DFT results

Formula & Symmetry & Method & Result \\
\hline
C$_{12}$H$_{10}$Br$_3$N$_2$Sb & P$\bar{1}$, #2 & r²SCAN+rVV10 & hole mass m$_h$ at 3° off the b-axis 4.0 m_e; hole effective mass at 9° from the c* axis 8.4 m_e; hole eff. mass (13° from bc-plane normal) 39 m_e \\
CaF$_8$LiU & I$\bar{4}$, #82 & r²SCAN+U shifted to the HSE06 gap & RI at 589 nm (polarization ⊥ c) 1.56; refractive index along the c axis at 589 nm 1.61 \\
Au$_4$Sn$_4$Sr$_3$ & Immm, #71 & r2SCAN & interband imaginary permittivity ε″ at 0.5 eV 57; interband imaginary permittivity ε″ at 0.75 eV 38; interband imaginary permittivity ε″ at 1 eV 28; interband imaginary permittivity ε″ at 1.25 eV 22; interband imaginary permittivity ε″ at 1.5 eV 20; interband imaginary permittivity ε″ at 2 eV 11 \\
Ba2TaO3N & Immm & r2SCAN & elastic stiffness C44 40.4 GPa; elastic stiffness C55 39.5 GPa; elastic stiffness C66 90.2 GPa \\
IrSbSr & Pnma, #62 & r2SCAN & electric field gradient V$_{zz}$ at Sr 3.34 ×10²¹ V/m²; asymmetry parameter η of the Sr EFG tensor 0.36; absolute value of eQV_zz/h at the strontium nucleus 24.6 MHz; highest NQR transition frequency for Sr 4.06 MHz; electric field gradient V$_{zz}$ at Sb 7.83 ×10²¹ V/m²; asymmetry parameter η of the Sb EFG tensor 0.21 \\
CrIr$_5$Ru$_2$ & Fmm2, #42 & r2SCAN & 3d-projected electron count per Cr site in the occupied bands 5.0; mean energy of the filled chromium 3d states measured from the Fermi level -2.53 eV; 4d-projected electron count per Ru site in the occupied bands 7.2; mean energy of the filled ruthenium 4d states measured from the Fermi level -3.48 eV; 5d-projected electron count per Ir site in the occupied bands 7.8; mean energy of the filled iridium 5d states measured from the Fermi level -4.08 eV \\
Mg5InSn2 & Immm & r2SCAN & spectral width of the hyperbolic regime 0.00 eV; absorptive part ε$_2$ of the interband dielectric function averaged from 800 to 2500 nm 54 \\
C$_{12}$H$_{12}$N$_2$O$_2$S$_2$ & P2$_1$/c, #14 & r²SCAN+rVV10 shifted to the HSE06 gap & refractive index n (λ → ∞) 1.91; clamped-ion dielectric permittivity ε(∞) 3.64; refractive index n (λ = 589 nm) 1.99; Δn (long-wavelength limit) 0.340; double refraction for 589 nm light 0.399; Abbe number V$_d$ 15 \\
MgSc$_3$Zn$_8$ & P3m1, #156 & r2SCAN & 3d-projected electron count per Sc site in the occupied bands 2.2; mean energy of the filled scandium 3d states measured from the Fermi level -1.61 eV; 3d-projected electron count per Zn site in the occupied bands 10; mean energy of the filled zinc 3d states measured from the Fermi level -7.58 eV \\
BIrLi & Fddd, #70 & r2SCAN & perceptual lightness L* 72; color coordinate a* 0.00; b* -2; C* 2 \\
K2Ac2Hf3O10 & I4/mmm & r2SCAN & volume per atom 15.3 Å³/atom \\
Cl$_8$MnPbSr$_2$ & P2/m, #10 & r²SCAN+U+rVV10 & Neel temperature 1.1 K; mean-field transition temperature T$_{MF}$ 1.6 K; Curie–Weiss θ -1.3 K; width of the magnon spectrum 0.18 meV \\